rev-vdW-DF2 gives adsorbed MoOBr4 on Si-terminated Mo3Si(110) a zero-point energy change on adsorption of 0.01 eV, a net Bader charge on the adsorbate of -2.00 e, a work function change on adsorption (one adsorbate per 1.35 nm²) of 0.80 eV and a highest harmonic wavenumber of the adsorbate of 567 cm-1. rev-vdW-DF2 gives AlH3 adsorbed on Al-terminated Al3Ti(110) a zero-point energy change on adsorption of 0.08 eV, a net Bader charge on the adsorbate of -1.10 e, a work function change on adsorption (one adsorbate per 1.4 nm²) of 0.24 eV and a highest harmonic wavenumber of the adsorbate of 1830 cm-1. rev-vdW-DF2 gives CH3C(CH2)CH3 on the Mo/Si-terminated (110) surface of tetragonal MoSi2 a zero-point energy change on adsorption of -0.01 eV, a net Bader charge on the adsorbate of -1.23 e, a work function change on adsorption (one adsorbate per 1.25 nm²) of -0.45 eV and a highest harmonic wavenumber of the adsorbate of 2993 cm-1. rev-vdW-DF2 predicts that CpH(ads) on Pt(111) has a zero-point energy change on adsorption of 0.06 eV, a net Bader charge on the adsorbate of 0.15 e, a work function change on adsorption (one adsorbate per 1.29 nm²) of -0.94 eV and a highest harmonic wavenumber of the adsorbate of 3089 cm-1. rev-vdW-DF2 predicts that the cyclo-CH2CH2CH2CHCH adsorption structure on NiSi(111) with Ni/Si surface termination has a zero-point energy change on adsorption of 0.05 eV, a net Bader charge on the adsorbate of -1.15 e, a work function change on adsorption (one adsorbate per 1.16 nm²) of -0.47 eV and a highest harmonic wavenumber of the adsorbate of 2990 cm-1. rev-vdW-DF2 gives adsorbed Si2Cl6 on Si-terminated NiSi2(111) a zero-point energy change on adsorption of 0.02 eV, a net Bader charge on the adsorbate of -0.07 e, a work function change on adsorption (one adsorbate per 1.15 nm²) of -0.11 eV and a highest harmonic wavenumber of the adsorbate of 585 cm-1. rev-vdW-DF2 predicts that TiN(100) slab, N/Ti-terminated, with adsorbed atomic Cl has a zero-point energy change on adsorption of 0.03 eV, a net Bader charge on the adsorbate of -0.68 e, a work function change on adsorption (one adsorbate per 1.07 nm²) of 0.94 eV and a highest harmonic wavenumber of the adsorbate of 255 cm-1. rev-vdW-DF2 predicts that Al(CH3)2I/Mo(321) (remark: some starts fell apart, so it may be short-lived) has a zero-point energy change on adsorption of -0.02 eV, a net Bader charge on the adsorbate of -0.25 e, a work function change on adsorption (one adsorbate per 1.11 nm²) of -0.27 eV and a highest harmonic wavenumber of the adsorbate of 3008 cm-1. rev-vdW-DF2 gives CH3Cl/Co(0001) a zero-point energy change on adsorption of 0.02 eV, a net Bader charge on the adsorbate of 0.01 e, a work function change on adsorption (one adsorbate per 0.85 nm²) of -0.91 eV and a highest harmonic wavenumber of the adsorbate of 3084 cm-1. rev-vdW-DF2 gives N(CH3)3/Ni(111) a zero-point energy change on adsorption of 0.05 eV, a net Bader charge on the adsorbate of 0.09 e, a work function change on adsorption (one adsorbate per 0.85 nm²) of -1.32 eV and a highest harmonic wavenumber of the adsorbate of 2999 cm-1. rev-vdW-DF2 gives the cyclo-CH2CH2CH2CH2CH2 adsorption structure on CoSi(100) with Co/Si surface termination a zero-point energy change on adsorption of -0.03 eV, a net Bader charge on the adsorbate of -0.01 e, a work function change on adsorption (one adsorbate per 1.17 nm²) of -0.43 eV and a highest harmonic wavenumber of the adsorbate of 3009 cm-1. rev-vdW-DF2 predicts that c-C(CH2)CHCHCHCH adsorbed on HfSi(210) with Si termination (cell axes b < c < a) has a zero-point energy change on adsorption of 0.06 eV, a net Bader charge on the adsorbate of -1.12 e, a work function change on adsorption (one adsorbate per 1.07 nm²) of -0.35 eV and a highest harmonic wavenumber of the adsorbate of 3155 cm-1.